Computed values

Sn₂GeSe₃ (P3m1), neutral Se vacancy (site 3 of 3), 24-atom cell, from the pure elements
functional: PET-OMat-S (machine-learned potential)
formation energy E_f: 1.78 eV

β-Ni₂P₂O₇
functional: DD-r²SCANH
remark: not the ground state
calculated maximum bandgap in the neighbourhood of the Fermi energy: 6.304 eV
calculated electronic gap between occupied and empty levels: 6.304 eV
largest local magnetic moment (spin contribution): 1.809 μ_B

ordered Cs₀.₅Na₀.₅C (Pbcm), substitutional N impurity at the C site (5-fold site), 1 in 16
functional: PBEsol
remark: doubtful: the cell isn't fully relaxed
net magnetic moment of the simulation cell (spin only): 0.110 μ_B
largest local magnetic moment (spin contribution): 0.006 μ_B

Ti-Ir-Pd compound Ti₆IrPd (Pm3̄), neutral Pd-on-Ti antisite, 32-atom cell
functional: PBEsol
DOS within ~0.4 eV of E_F: 1.235 states/eV per atom

PbC₄O₄ (I4₁/amd), neutral C vacancy (3-fold site), 36-atom cell, from the pure elements
functional: MACE-MPA-0 (machine-learned potential)
formation energy E_f: 1.21 eV

cesium potassium iodide (CsK₂I₃) (I4/mmm)
functional: r2SCAN
unit-cell parameter a: 5.234 Å
unit-cell parameter c: 21.97 Å
ρ: 3.267 g cm⁻³
avg. NN distance r_NN: 3.568 Å
average distance from I to its 6 nearest neighbors: 3.688 Å

sodium indium bromide (Na₄InBr₅) (I4/m), (100) surface, 19.2 Å film
functional: sX-LDA
ionization potential: 4.80 eV

Hf2TiNi (P4/mmm), (110) surface, 4.4 Å film
functional: r²SCAN+rVV10
DOS within ~0.2 eV of E_F: 0.940 states/eV per atom

KCrS₂O₈ (P3̄), substitutional N impurity at the O site (4-fold site), 1 in 24
functional: PBEsol+DMFT
max. long-lived d moment (PM state): 2.944 μ_B
max. d-shell μ_inst: 3.088 μ_B

calcium titanium fluoride (CaTiF₆) (Fm3̄m), (001) surface, 16.5 Å film
functional: HSE06
avg. NN distance r_NN: 1.904 Å
film thickness (nucleus to nucleus): 16.19 Å
minimum distance between any two atoms: 1.763 Å

barium gold phosphide (Ba₂AuP) (R3̄m)
functional: WC
m_e*: 0.31 m_e

lanthanum platinum copper germanide (La₂PtCuGe₄) (C2), substitutional Zr impurity at the La site (next to 4 Cu, 10 Ge and 1 Pt), 1 in 8
functional: r2SCAN
substitutional energy: 2.38 eV

Ti-Ru compound Ti₂Ru (I4/mmm), (100) surface, 4.6 Å film
functional: r²SCAN+rVV10
E_vac − E_F: 3.82 eV

Cs₄Ca₄AsPSb₂ (I4mm)
functional: r2SCAN
cell volume per atom: 40.0 Å3/atom

eta-carbide-type Ti₃Cu₃O, substitutional Ag impurity at the Cu site (6-fold site), 1 in 12
functional: r2SCAN
DOS within ~0.4 eV of E_F: 0.846 states/eV per atom

Zr5GaIn2 (I4/mcm)
functional: r2SCAN
cell volume per atom: 21.7 Å3/atom